Calculations on an In atom (bonded to 5 O; 3.36 Å from the defect) at an O vacancy (charge +2; the missing O was bonded to 2 In and 2 Zn; nearest metals Zn at 2.2 Å, In at 2.5 Å, In at 2.6 Å, Zn at 2.7 Å and Zn at 3.1 Å) in amorphous ternary oxide containing indium and zinc in a mole ratio of 1 to 2 with LAK on r²SCAN geometries (remark: such values missed their lab check, which had only other elements; a learned potential made the glass) yield a ¹¹⁵In quadrupole coupling C_Q (eQV_zz/h) of -138 MHz. With r²SCAN, we obtain for a Ga atom (bonded to 5 O; to 4 O without the defect; 3.35 Å from the defect) at an O vacancy holding two H (charge 0; as two H on metals; the missing O was bonded to 1 Ga and 3 Zn; nearest metals Zn at 1.7 Å, Zn at 2.0 Å, Ga at 2.3 Å, Zn at 2.9 Å and Ga at 3.2 Å) in amorphous mixed oxide of indium, gallium and zinc in the atomic proportions 1:3:2 (remark: such values missed their lab check; a learned potential made the glass) a ⁷¹Ga NMR quadrupolar coupling parameter C_Q of 21.3 MHz and an asymmetry parameter of the nuclear quadrupole interaction of 0.61. With DD-r²SCAN, we obtain for a C-on-N substitution (CN) in disilicon dinitride oxide (Cmc2_1, orthorhombic) (total magnetic moment 0 μB for q = +1 and 1 μB for q = 0) a generalised configuration coordinate offset ΔQ between the +1 and 0 charge states of 1.21 amu^½ Å and a max. atomic displacement, +1/0 of 0.15 Å. Calculations on the gas-phase dissociative ionization e⁻ + Ru(allyl)Cl(CO) → Ru(allyl)(CO) + Cl⁺ + 2 e⁻ with CCSD(T)//ωB97X-D3(BJ) (remark: not checked against measurements; some of this molecule's thresholds have a large triples correction) yield a thermodynamic threshold energy at 0 K of 17.02 eV. With HSE06 (partly with r²SCAN force constants) + T-matrix and Boltzmann transport, we obtain for Mo on Si's site in 4H-SiC (P63mc) (4H polytype, quasi-cubic (k) Si site, charge +1, 1 unpaired electron, no free-carrier scattering, 1e20 defects/cm³, averaged over directions) (remark: the same calculation in r2SCAN missed its lab check on dopants that give free carriers; the defect's scattering is probably a little low; leaves out scattering by the defect's spin or reorientation; rough, as its electronic state depends on the k-points; the force constants are rough) a lattice contribution to thermal conductivity at 300 K including boundary scattering with L_b = 20 nm of 24.9 W/m·K, a lattice contribution to thermal conductivity at 300 K including boundary scattering with L_b = 100 nm of 50.3 W/m·K and a lattice contribution to thermal conductivity at 300 K including boundary scattering with L_b = 1000 nm of 79.7 W/m·K. With HSE, we obtain for a S-on-O substitution (SO) in rutile tin dioxide (q = +1, S = 1/2, approximately C_2v symmetry) (remark: this charge is never the stable one) an integrated spin density summed over all O sites of 0.24 electrons, an integrated spin density summed over all S sites of 0.78 electrons and an integrated spin density summed over all Sn sites of -0.02 electrons. With PBEsol on r²SCAN geometries, we obtain for Bi on C's site in WC (P-6m2) (rich limits set by the pure elements or spontaneous vacancies, ignoring other compounds) (remark: not checked against measurements) a heat of solution of bulk bismuth at the W-rich limit of 10.96 eV and a heat of solution of bulk bismuth at the C-rich limit of 11.45 eV. With r²SCAN+rVV10, we obtain for t-Hf0.5Zr0.5O2:Er (P42/nmc) with 6.25% Er on the cation sublattice and 1.56% charge-compensating V_O on the O sublattice (on a (001) polar-phase template at 0% epitaxial strain, in its own energetically favored orientation, one Hf15Zr15Er2O63 quasirandom configuration) (remark: this method missed its lab check; the tetragonal cell is distorted, and is tetragonal only on average) a film energy relative to the polar orthorhombic phase (Pca2_1) film of 28.8 meV per formula unit. Calculations on the Zn–Si complex (ZnGa–SiAs) in gallium arsenide (charge -1, spin 1/2, about C3v symmetry, nucleus: Zn with 3 As at 2.43 Å and 1 Si at 2.55 Å, part of the defect, 2.55 Å from the atom with the most spin) with PBEsol on HSE06 geometries (remark: the isotropic part lacks core polarization) yield a ⁶⁷Zn Fermi contact parameter a of 7.80 MHz and a b(⁶⁷Zn) (hyperfine convention A∥ = a + 2b) of 8.07 MHz. With r²SCAN+rVV10, we obtain for the reaction Nb-O + H2S → Nb-SH + H-O of one molecule with one Nb-O bond in amorphous Nb2O5 (at one 3.39 Å bond picked for a low transition state, with the attacked Nb bonded to 5 O, and the leaving O to 2 Nb at angles of 113° and 134° to the bond, with the molecule beside it, before it reacts) (remark: a learned potential made the glass; other bonds change too) an attacked-Nb Bader charge of 2.75 e, a Bader charge q(O) of the leaving atom of -1.09 e, an AIM charge on the sulfur atom from the reactant molecule of -0.06 e and a Bader charge on the transferred H atom of 0.00 e. Calculations on the reaction NH3* → NH2* + H* on Ru(0001) precovered with 1.9 Me-amd per nm² (1.59 nm² cell, Me-amd: N,N'-dimethylacetamidinate) with RPBE//rev-vdW-DF2 (remark: not checked against measurements) yield an energy of reaction with all species adsorbed separately of -0.40 eV. Calculations on zinc oxide (P6_3mc, hexagonal) (WZ structure, constant hydrostatic P = 8 GPa, (0001)[1-100] shear loading, other σ_ij relaxed, stress and strain referenced to the unsheared crystal at P) with r²SCAN yield a separation of the zinc–oxygen neighbours most extended by the load when sheared to 17.5% strain of 1.965 Å, a separation of the zinc–oxygen neighbours most extended by the load when sheared to 21% strain of 1.975 Å, a separation of the zinc–oxygen neighbours most extended by the load when sheared to 24.5% strain of 1.986 Å, a separation of the zinc–oxygen neighbours most extended by the load when sheared to 28% strain of 1.997 Å, a separation of the zinc–oxygen neighbours most extended by the load when sheared to 31.5% strain of 2.012 Å and a separation of the zinc–oxygen neighbours most extended by the load when sheared to 33.2% strain of 2.020 Å. Calculations on Ga–Sb oxidation by H2O2(aq) in GaSb modeled as the Ga(OH)2(H2O)-SbH2 cluster (explicit solvation by 3 extra waters, 1 molar etchant, oxidation in more than one elementary step) with ωB97M-V/SMD//B3LYP-D4 (remark: this method missed its lab check; B3LYP-D4 and ωB97M-V disagree, so the saddle may be misplaced; probably too high, as this functional overestimates saddles with a long O-O bond; the metal has fewer neighbors than in many solids, so may react far more easily than its film; the metal may hold too few waters; ωB97M-V's barriers on metals are below measured ones) yield a ΔG‡ component at 25 °C from the electronic energy in vacuum of -55.6 kJ mol⁻¹ and an implicit solvation term in ΔG‡ (25 °C) of 100.5 kJ mol⁻¹. With ωB97X-D3(BJ), we obtain for the homogeneous gas-phase protolytic reaction between SiHClI2 and HCl producing SiCl2I2 and H2 a 298 K reaction entropy at 1 bar of -33.7 J/(mol K) and a zero-point energy correction to the reaction enthalpy of -9.4 kJ mol⁻¹. Calculations on the surface reaction CH3I_ads → CH3_ads + I_ads on NiSi(010) terminated by both Ni and Si atoms (axis convention b < a < c) with r²SCAN+rVV10//rev-vdW-DF2 (remark: not checked against measurements) yield an energy of reaction with all species adsorbed separately of -2.09 eV. With HSE06 ΔSCF, we obtain for a Si atom (bonded to 1 H at 1.74 Å and 3 C at 1.81 to 1.86 Å; bonded to the added H; 1.4 Å into the 4H-SiC from the interface) at interstitial H (charge +1; 2.9 Å into the 4H-SiC from the interface) in a stack of heterostructure of SiO2 on 4H-SiC with (1-100) substrate orientation (remark: atoms' shifts narrowly missed their lab check; one small model of the interface; the frozen core made Si's shifts 12% too large in test molecules) a ΔBE (Si 2p, same atom, with defect minus without) of 1.50 eV. With transition-state theory with Eckart tunneling on ωB97M-V//ωB97X-D3(BJ), we obtain for the gas-phase silylation ScBr3 + Si2Cl6 → Sc(SiCl3)Br2 + SiBrCl3 (remark: not checked against measurements) a log10 of the ratio of reaction rate to collision rate at 100 °C in the high-pressure limit of -16.5, a log10 of the ratio of reaction rate to collision rate at 200 °C in the high-pressure limit of -14.4, a log10 of the ratio of reaction rate to collision rate at 300 °C in the high-pressure limit of -13.0 and a log10 of the ratio of reaction rate to collision rate at 400 °C in the high-pressure limit of -11.9. Calculations on a Pt-on-Al substitution (PtAl) in alpha-alumina (R-3c, rhombohedral) (lowest-energy configuration for each charge state) with HSE (remark: the supercell may bias an open shell's anisotropy; not checked against measurements) yield a rate of change of formation energy with (001) in-plane biaxial tensile strain at charge 0 of -231 meV/%, a minimum ∂E_form/∂ε over orientations, uniaxial tension along [100] with lateral relaxation, charge state 0 of -114 meV/% and a strain derivative of the defect formation energy for uniaxial stress along [100] (tensile strain positive), charge state 0, maximum over defect orientations of -48 meV/%. Calculations on a Ga atom (bonded to 4 O; 2.42 Å from the defect) at interstitial H (charge +1; as a hydroxyl; nearest metals Ga at 2.4 Å, Ga at 2.4 Å, Ga at 2.8 Å, Zn at 3.0 Å and Ga at 3.1 Å) in amorphous mixed oxide of indium, gallium and zinc in the atomic proportions 1:4:1 with LAK on r²SCAN geometries (remark: such values missed their lab check; a learned potential made the glass; the sign means little, as η is near 1) yield a ⁷¹Ga NMR quadrupolar coupling parameter C_Q of 16.7 MHz. Calculations on RuCl4* dissociation to RuCl3* + Cl* on the Ru/Si termination of CsCl-type RuSi(110), H-precovered at 12.3 nm⁻² (0.97 nm² of surface per periodic cell) with RPBE//rev-vdW-DF2 (remark: the saddle has no imaginary mode on a rigid slab; the layer rearranges into a higher form than its reference, and a lower one may exist; the top lies below the separated reactants or products) yield an E_TS − E(gas-phase reactant) of -0.02 eV and a change in apparent activation energy relative to the clean surface, both measured from the gas phase of 1.99 eV. With HSE06-D3(BJ)//r²SCAN+rVV10, we obtain for the etch step (*O)3SiF + HCl(g) → (*O)2SiClF + *OH (HCl breaking the Si-O back bond) on amorphous SiO2 with an areal fluorine density of 4.1 atoms/nm² (at the silicon atom that originally has one 1.56 Å Si-F bond and 1.61, 1.62 and 1.64 Å Si-O bonds, losing the 1.64 Å bond, 1.45 nm² per cell) (remark: one edge is a state of the slab's back; one patch of a glass that a learned potential made; one site of one small amorphous model; the surface is metastable, as it has a lower form) a calculated HOMO–LUMO gap of the thin slab before the step, including surface states of 7.63 eV, an energy of the highest occupied state of the initial slab, referenced to vacuum of -9.82 eV, a slab LUMO energy vs. vacuum before the reaction step of -2.19 eV, a calculated energy gap E_g of the thin slab with its surface states at the transition state of 6.26 eV and a calculated E_g of the thin slab with adsorbed products, surface states included of 7.55 eV. Calculations on a C atom (in a molecule with no bond to the surface; bonded to 3 H and N; one of 8 alike) of intact adsorbed Hf(NMe2)4 on (0001) surface of β-Si3N4 with NH2 and NH coverages of 6.0 and 6.0 nm⁻² (surface concentration Γ = 0.67 nm⁻²) with r²SCAN on r²SCAN+rVV10 geometries yield an initial-state Bader charge of C (no core hole) of 0.44 e, a final-state Bader charge of C, including the core-hole charge of -0.71 e, a change in adsorbate Bader electron population from the ground state to the core-hole state (overestimates electron transfer) of 0.05 and a full span of initial-state C 1s XPS shifts within the set of like atoms (highest − lowest) of 0.48 eV. Calculations on the reaction Ru(Me-amd)(CO)2* → Ru(Me-amd)(CO)* + CO* on Al/Ru-terminated RuAl(110) (Me-amd: N,N'-dimethylacetamidinate) with optB88-vdW//rev-vdW-DF2 (remark: the same calculation in rev-vdW-DF2 missed its lab check; an earlier saddle may be higher) yield a forward activation barrier from the adsorbed reactant of 0.35 eV. With PBEsol on r²SCAN geometries, we obtain for the recoil ejection of S from the surface of S/Mo(100) at a coverage of 15.2 atoms/nm² (momentum imparted along the outward normal to the topmost atom, S, held to the surface by 3 S-Mo bonds, 0.79 nm² surface cell at 0 K) (remark: the same calculation in r2SCAN missed its lab check on differences between elements' cohesive energies) an energy required to fully detach neutral S without re-optimisation of any atomic positions of 6.54 eV.